Computed values

compound  symmetry  system  functional  max. atomic spin moment m_s [Bohr magnetons]
MnMg3O4  Cmmm  -  DFT-LDA  4.707
CrY3Mg2S8  R-3m  -  r2SCAN+rVV10  2.953
NiMnF6  R-3  -  EV93  2.847
V5KS8  C2/m  -  HSE06 hybrid DFT  1.883
CrK3H6  Fm-3m  -  HLE16  3.489
RhNiF6  R-3  -  HLE17  1.722
(1 1 0) BiMnO4 surface  I41/amd  10.2 Å film  DFT (PBEsol)  1.739
Fe2TlSnO6  R3  Mn substituting for Fe (site 2 of 2), 1 in 8  HSE06 hybrid DFT  4.315